Calculated properties

Within LAK on r2SCAN geometries, a Ga atom (neighbours O at 1.83, 1.83, 1.90 and 1.93 Å; nearest metal Ga at 2.82 Å; 3.17 Å from the defect) at interstitial H (charge +1; as a hydroxyl; nearest metals Ga at 2.5 Å, Ga at 2.5 Å, Ga at 2.7 Å, Ga at 2.8 Å and Ga at 3.1 Å) in amorphous ternary oxide containing indium and gallium in a mole ratio of 1 to 5 (remark: such values missed their lab check; a learned potential made the glass) is found to have a ⁷¹Ga C_Q of 22.9 MHz and an EFG asymmetry parameter η of 0.35.
A Ga atom (bonded to 4 O; 3.61 Å from the defect) at interstitial H (charge +1; as a hydroxyl; nearest metals Ga at 2.3 Å, Zn at 2.4 Å, Ga at 3.3 Å, Zn at 3.3 Å and Zn at 3.4 Å) in amorphous oxide with a metal composition of In:Ga:Zn = 1:3:2 was studied in LAK on r2SCAN geometries (remark: such values missed their lab check; a learned potential made the glass), where its ⁷¹Ga C_Q equals -17.8 MHz.
Within r2SCAN, a Ga atom (bonded to 4 O; 3.92 Å from the defect) at an O vacancy holding one H (charge -1; as H on metal; the missing O was bonded to 3 In and 1 Ga; nearest metals Ga at 2.0 Å, In at 2.3 Å, In at 2.3 Å, In at 2.8 Å and Zn at 3.5 Å) in amorphous oxide with a metal composition of In:Ga:Zn = 3:2:1 (remark: such values missed their lab check; a learned potential made the glass; it may ionize in a larger cell; metals trap two of the electrons, and in HSE06 such forms are almost never as stable as charge +1; includes a lasting rearrangement of the glass) is found to have a ⁷¹Ga C_Q of 13.1 MHz and an EFG asymmetry parameter η of 0.73.
Within r2SCAN, a Ga atom (bonded to 4 O and 1 H; to 5 O without the defect; 1.85 Å from the defect) at an O vacancy holding one H (charge -1; as H on metal; the missing O was bonded to 1 In, 1 Ga and 2 Zn; nearest metals Zn at 1.6 Å, In at 1.6 Å, Zn at 2.1 Å, Zn at 2.4 Å and Ga at 2.9 Å) in amorphous oxide with a metal composition of In:Ga:Zn = 1:1:4 (remark: such values missed their lab check; a learned potential made the glass; it may ionize in a larger cell; metals trap two of the electrons, and in HSE06 such forms are almost never as stable as charge +1) is found to have a ⁷¹Ga C_Q of -18.2 MHz and an EFG asymmetry parameter η of 0.33.
Within r2SCAN, a Ga atom (bonded to 4 O; 3.99 Å from the defect) at interstitial H (charge -1; as a hydroxyl; nearest metals Zn at 2.4 Å, Ga at 2.5 Å, Ga at 2.5 Å, In at 2.7 Å and Zn at 3.2 Å) in amorphous InGaZnO<sub>4</sub> (remark: such values missed their lab check; a learned potential made the glass; metals trap two of the electrons, and in HSE06 such forms are almost never as stable as charge +1; includes a lasting rearrangement of the glass) is found to have a ⁷¹Ga C_Q of 13.3 MHz and an EFG asymmetry parameter η of 0.77.
Within LAK on r2SCAN geometries, a Ga atom (bonded to 4 O and 1 H; to 4 O without the defect; 2.03 Å from the defect) at an O vacancy holding one H (charge +1; as H on metal; the missing O was bonded to 2 Ga and 1 Zn; nearest metals Zn at 1.9 Å, Ga at 2.1 Å, Ga at 2.2 Å, Ga at 3.2 Å and Zn at 3.2 Å) in amorphous ternary oxide containing gallium and zinc in a mole ratio of 1 to 1 (remark: such values missed their lab check; a learned potential made the glass) is found to have a ⁷¹Ga C_Q of 21.8 MHz.
A Ga atom (neighbours O at 1.85, 1.90, 1.95 and 2.02 Å; H at 1.68 Å; nearest metal In at 3.11 Å; 1.68 Å from the defect) at an O vacancy holding one H (charge +1; as H on metal; the missing O was bonded to 1 In and 3 Ga; nearest metals Ga at 1.8 Å, In at 2.0 Å, Ga at 2.5 Å, Ga at 2.7 Å and Ga at 3.0 Å) in amorphous ternary oxide containing indium and gallium in a mole ratio of 1 to 1 was studied in r2SCAN (remark: such values missed their lab check; a learned potential made the glass), where its ⁷¹Ga C_Q equals -20.3 MHz and its EFG asymmetry parameter η equals 0.82.
Within LAK on r2SCAN geometries, a Ga atom (bonded to 4 O; 3.20 Å from the defect) at interstitial H (charge -1; as H on metal; nearest metals Zn at 1.7 Å, Ga at 1.8 Å, In at 2.6 Å, Ga at 3.2 Å and Zn at 3.2 Å) in amorphous oxide with a metal composition of In:Ga:Zn = 3:1:2 (remark: such values missed their lab check; a learned potential made the glass; usually not the lowest form at this charge; the sign means little, as η is near 1) is found to have a ⁷¹Ga C_Q of 7.5 MHz.
Within LAK on r2SCAN geometries, a Ga atom (bonded to 4 O at 1.84 to 1.90 Å) in amorphous oxide with a metal composition of In:Ga:Zn = 1:2:1 (pristine structure from quench run 3) (remark: such values missed their lab check; a learned potential made the glass) is found to have a ⁷¹Ga C_Q of 18.8 MHz.
Within LAK on r2SCAN geometries, a Ga atom (bonded to 4 O and 1 H; to 4 O without the defect; 2.19 Å from the defect) at interstitial H (charge -1; as H on metal; nearest metals Ga at 1.6 Å, Ga at 2.2 Å, Ga at 3.2 Å, Ga at 3.3 Å and In at 3.4 Å) in amorphous oxide with a metal composition of In:Ga:Zn = 1:4:1 (remark: such values missed their lab check; a learned potential made the glass; usually not the lowest form at this charge; includes a lasting rearrangement of the glass) is found to have a ⁷¹Ga C_Q of -21.6 MHz.
A Ga atom (with a share of the trapped electrons; neighbours O at 1.88, 1.92 and 1.93 Å; nearest metal Ga at 2.57 Å; 1.58 Å from the defect) at an O vacancy (charge 0; the missing O was bonded to 3 Ga; nearest metals Ga at 1.6 Å, Ga at 1.7 Å, Ga at 2.4 Å, Ga at 2.8 Å and Zn at 3.1 Å) in amorphous ternary oxide containing gallium and zinc in a mole ratio of 2 to 1 was studied in r2SCAN (remark: such values missed their lab check; a learned potential made the glass; includes a lasting rearrangement of the glass), where its ⁷¹Ga C_Q equals -13.6 MHz and its EFG asymmetry parameter η equals 0.23.
Within r2SCAN, a Ga atom (bonded to 4 O; 3.51 Å from the defect) at an O vacancy holding two H (charge +2; as one H on metal and a hydroxyl; the missing O was bonded to 1 In and 2 Ga; nearest metals In at 1.8 Å, Ga at 1.8 Å, Ga at 2.7 Å, Ga at 2.9 Å and Ga at 3.5 Å) in amorphous In-Ga oxide (In:Ga = 3:1) (remark: such values missed their lab check; a learned potential made the glass) is found to have a ⁷¹Ga C_Q of -14.9 MHz and an EFG asymmetry parameter η of 0.27.
A Ga atom (bonded to 4 O; 3.46 Å from the defect) at an O vacancy (charge 0; the missing O was bonded to 2 In and 1 Ga; nearest metals In at 1.5 Å, In at 1.8 Å, Ga at 1.9 Å, Ga at 3.5 Å and In at 3.6 Å) in amorphous ternary oxide containing indium and gallium in a mole ratio of 2 to 1 was studied in HSE06 on r2SCAN geometries (remark: such values missed their lab check; a learned potential made the glass), where its ⁷¹Ga C_Q equals -12.5 MHz.
Within LAK on r2SCAN geometries, a Ga atom (neighbours O at 1.80, 1.84 and 1.86 Å; H at 1.60 Å; nearest metal In at 2.83 Å; 1.6 Å from the defect) at an O vacancy holding one H (charge +1; as H on metal; the missing O was bonded to 2 Ga and 1 Zn; nearest metals Ga at 1.7 Å, Ga at 1.9 Å, Zn at 2.0 Å, In at 3.2 Å and Zn at 3.4 Å) in amorphous oxide with a metal composition of In:Ga:Zn = 1:1:2 (remark: such values missed their lab check; a learned potential made the glass) is found to have a ⁷¹Ga C_Q of 13.8 MHz and an EFG asymmetry parameter η of 0.35.
Within r2SCAN, a Ga atom (bonded to 4 O at 1.84 to 1.89 Å) in amorphous ternary oxide containing indium and gallium in a mole ratio of 1 to 2 (pristine structure from quench run 1) (remark: such values missed their lab check; a learned potential made the glass) is found to have a ⁷¹Ga C_Q of -18.9 MHz and an EFG asymmetry parameter η of 0.76.
Within r2SCAN, a Ga atom (bonded to 5 O; 3.59 Å from the defect) at an O vacancy (charge 0; the missing O was bonded to 2 Ga and 1 Zn; nearest metals Ga at 1.6 Å, Ga at 1.8 Å, Zn at 2.5 Å, Ga at 3.0 Å and Ga at 3.3 Å) in amorphous ternary oxide containing gallium and zinc in a mole ratio of 5 to 1 (remark: such values missed their lab check; a learned potential made the glass) is found to have a ⁷¹Ga C_Q of -17.8 MHz and an EFG asymmetry parameter η of 0.16.